Calculated properties

Compound	Space group	Case	Functional	Remark	Result
hydroxylated wurtzite ZnO(0001), with 5.6 bridging OH per nm²	-	surface O atom (bonded to H and Zn; accepting an H bond from O; 0.6 Å above the adsorbate-free surface's top heavy atom) beside intact adsorbed Si2H6, coverage 0.92 per nm²	PBEsol ΔSCF on r2SCAN+rVV10 geometries	its lab check passed, but had no case like this; the slab has an unscreened polarization field; the slab's own field lowers the top's lines by roughly 0.2 eV against the substrate's; at best metastable, as a reacted form is lower; a bond of the surface opens	O 1s BE (vs. E_vac of the adsorbate-free surface, one-point calibration to experiment) 534.37 eV; O 1s binding energy shift relative to the substrate peak 0.85 eV
indium zinc oxide (amorphous, 1 In per 5 Zn)	-	O atom (bonded to 4 Zn at 1.90 to 2.07 Å), no defects, quench #3	r2SCAN	such values missed their lab check; a learned potential made the glass	C_Q (e²qQ/h) of ¹⁷O 1.47 MHz; EFG asymmetry parameter η 0.52
gaseous GeF2Cl2	-	name: dichlorodifluorogermane	binary-encounter-Bethe (BEB) theory on G0W0 levels//ωB97X-D3(BJ)	not checked against measurements	electron kinetic energy at the ionisation cross-section peak (E_peak) 85 eV
Ge(110) with top-site H termination (one H per top Ge atom) and 8.8 Br per nm² substituted for H	-	removal of one surface atom as GeBr2(g), cell area 1.36 nm²	RPBE//r2SCAN+rVV10	not checked against measurements; a rebuilt layer, which a real surface needn't reach; an upper bound	minimum removal energy over the sites sampled, any ligands coming from the surface 0.55 eV
6-cation-layer α-Al₂O₃(112̄0) slab (corundum, R3̄c) in vacuum	-	indices referred to a 4.8 × 4.8 × 13.0 Å cell, 1 × (2 N substituting for 3 O) per 36 Å² surface cell on each side	LDA on r2SCAN+rVV10 geometries	not checked against measurements	surface energy per unit area (mean of both faces, relative to the crystal and free NH3 and H2O at 0 K) 4.7 J/m2; relative energy with respect to bulk α (corundum-type, R3̄c) and isolated NH₃ and H₂O molecules at 0 K 867.2 meV per cation; energy of the substituted film plus released H₂O minus that of the bare film plus consumed NH₃, per 3 O replaced by 2 N 5.072 eV; absolute difference in E_vac between the top and bottom surfaces 0.00 eV
H₃PO₄-induced splitting of Ge(OH)-OGeOH (GeO model cluster) at its Ge–O bond under aqueous conditions	-	3 added explicit waters, c(etchant) = 1 mol/L, along the associative path	ωB97M-V/SMD//B3LYP-D4	this method missed its lab check; in ωB97M-V/SMD it lies below a neighboring minimum, so is no barrier from that side	free energy of the hydrogen-transfer transition state TS2 with respect to the isolated reactants at 25 °C -14.0 kJ mol⁻¹
rhombohedral molybdenum disulfide	-	molybdenum-site rhodium, optimal growth conditions for doping, Rh at -1.17 eV and Mo at -2.38 eV on a chemical-potential scale where the pure elements are 0	r2SCAN+rVV10 with HSE06 band edges	the defect may not keep this charge in a larger cell; an unsure finite-size correction; not checked against measurements	formation energy (charge -3, Fermi level at VBM) 6.69 eV
Pca2₁ HfO₂ with 12.5% Y on cation sites, compensated by vacancies on 3.12% of O sites	-	(111) thin film, in-plane biaxial strain 0%, one Hf₂₈Y₄O₆₂ quasirandom supercell, homogeneous ferroelectric switching along the polar/spacer layer-exchange path	PBEsol	not checked against measurements	polarisation switching barrier 46.9 meV per formula unit; energy of the polarization-reversed state with respect to the starting state, for a fixed dopant arrangement 40.9 meV per formula unit; ½ΔP on switching, c-axis component 42.5 μC cm⁻²
tetragonal molybdenum disilicide (MoSi₂)	I4/mmm, #139	Cl at a vacancy trap on the Mo sublattice, Cl adjacent to 5 Si	PBEsol on rescaled r2SCAN geometries	not checked against measurements	ZPE-uncorrected E_bind(Cl_i–vacancy) with attraction taken as positive 5.54 eV; Eb(Cl–vacancy) for interstitial Cl (positive = bound, incl. r²SCAN ZPE) 5.55 eV
monoclinic zirconia	-	complex of zirconium-site niobium and oxygen-site carbon, charge 0, spin 1/2, on the O site with 4 Zr at a mean 2.21 Å, about C1 symmetry, nucleus: O with 3 Zr at 2.05 to 2.17 Å, 2.95 Å from the atom with the most spin	HSE06	this charge is never the stable one	¹⁷O A-tensor eigenvalue of smallest magnitude -3.27 MHz; ¹⁷O principal hyperfine coupling constant (middle by magnitude) -3.38 MHz; largest-magnitude principal value of the ¹⁷O hyperfine tensor -13.5 MHz; A_iso^core(¹⁷O) 2.61 MHz
bare Ru(0001)	-	gain peak (mostly the umbrella of CH3 bonded to Al) in the infrared difference spectrum (after less before, reacting groups only, field normal to the surface, 20 cm-1 line width) of the step AlMe3 → AlMe2* + Me*, 1.0 nm² cell	r2SCAN+rVV10	such values missed their lab check in r2SCAN+rVV10; the product may have lower forms	harm. freq. 1195 1/cm
4H-SiC	P63mc	S on C's site next to a vacancy of Si, 4H polytype, charge +1, spin 3/2, on the hexagonal site of Si and the quasi-cubic site of C, about Cs symmetry, nucleus: Si with 4 C at 1.84 to 1.89 Å, 1.84 Å from the atom with the most spin, mean of 4 alike	HSE06	a state with opposed spins is lower; the ground state is unsure; the isotropic part lacks core polarization	smallest-magnitude principal value of the ²⁹Si hyperfine tensor 10.5 MHz; ²⁹Si principal hyperfine coupling constant (intermediate in magnitude) 10.8 MHz; largest-magnitude principal component of A(²⁹Si) 11.3 MHz
indium zinc oxide (amorphous, 1 In per 2 Zn)	-	O atom (bonded to 2 In and 2 Zn; 3.42 Å from the defect) at an O vacancy holding one H (charge -1; as H on metal; the missing O was bonded to 2 In and 2 Zn; nearest metals Zn at 1.9 Å, In at 2.1 Å, In at 2.3 Å, Zn at 2.7 Å and Zn at 3.2 Å)	r2SCAN	such values missed their lab check; a learned potential made the glass; it may ionize in a larger cell; metals trap two of the electrons, and in HSE06 such forms are almost never as stable as charge +1	C_Q (e²qQ/h) of ¹⁷O 2.47 MHz; EFG asymmetry parameter η 0.74
amorphous Ga-Zn oxide (Ga:Zn = 2:1)	-	O atom (bonded to 2 Ga and 1 Zn; 3.02 Å from the defect) at an O vacancy with two H 3.4 and 5.8 Å away (charge +2; as one H on metal and a hydroxyl; the missing O was bonded to 2 Ga and 1 Zn; the metals nearest to the vacant site are Ga at 1.7 Å, Ga at 2.0 Å, Zn at 2.2 Å, Ga at 3.3 Å and Zn at 3.4 Å)	r2SCAN	such values missed their lab check; a learned potential made the glass; includes a lasting rearrangement of the glass	C_Q (e²qQ/h) of ¹⁷O 4.66 MHz; EFG asymmetry parameter η 0.69
free-standing (100) slab of antipolar orthorhombic (Pbca) Hf₀.₅Zr₀.₅O₂ with 6 cation layers	-	1 peroxo-type O adatom(s) per 27 Å² surface cell on each side, layer-by-layer Hf/Zr ordering, indices of the 10.0 × 5.2 × 5.1 Å bulk cell	r2SCAN+rVV10	not checked against measurements	surface peroxide O mean bond length, 2-fold cation coordination 2.22 Å; mean net atomic charge (Bader) of peroxo O with 2 cation nearest neighbours at the surface -0.69 e
amorphous SiO₂ with 4.1 OH/nm²	-	band of the antisymmetric C-H stretch of CH3 bonded to N (the lower in wavenumber of 2 such; 2 modes per cell) at the reacting site before the step (O)2Hf(NEtMe)2* + H2O → (O)2Hf(NEtMe)(OH)* + HNEtMe (earlier: Hf(NEtMe)4 binds at O-H and loses NEtMe as HNEtMe, then the grafted group loses NEtMe as HNEtMe to another O-H), simulation cell of 1.5 nm²	PBEsol	one small patch, and a learned potential made the glass	average bond length for the stretching mode 1.110 Å